First-principles data

LDA on r²SCAN+rVV10 geometries run on free-standing (011) slab of polar orthorhombic (Pca21) HfO2 with 8 cation layers, top and bottom surfaces each with 1 NH replacing oxygen per 37 Å² cell, polar direction c (remark: not checked against measurements; includes the effect of the field from its faces' net charge; it may have no barrier to the lower form; rough, as the bare film leaves this phase; only metastable) finished: energy change from the bare film (per O replaced by NH, taking up NH3 and giving off H2O, negative if favorable) = 1.761 eV
r²SCAN on r²SCAN+rVV10 geometries run on free-standing (011) slab of polar orthorhombic (Pca21) ZrO2 with 8 cation layers, polar direction c, strained +3% along both in-plane directions, compensating ions added per 40 Å² cell: 1 OH⁻ on the positive side, 1 H⁺ on the negative side (remark: not checked against measurements; includes the effect of the field from its faces' net charge; rough, as the bare film leaves this phase) finished: energy change from the bare film (per pair of charges put on the faces, taking up H2O, negative if favorable) = -0.792 eV
LDA on r²SCAN+rVV10 geometries run on free-standing (001) slab of polar orthorhombic (Pca21) Hf0.5Zr0.5O2 with 6 cation layers, polar axis c, Hf and Zr in alternate planes, with 2 × (O replaced by NH) on each face per 26 Å² cell, faces named by its polarization as cut (remark: not checked against measurements; the film left that phase as it relaxed, and what it became depends on the search; rough, as the bare film leaves this phase) finished: energy change from the bare film (per O replaced by NH, taking up NH3 and giving off H2O, negative if favorable) = 0.779 eV